DFT results

When Ba2H2Br3Cl [Pm, #6] is calculated with HSE06 hybrid DFT (remark: doubtful: it includes the strain energy of another functional's geometry), the excess enthalpy over a mechanical mixture of P2/m BaHBr2 and P2/m BaHCl2 is 6.711 meV per atom.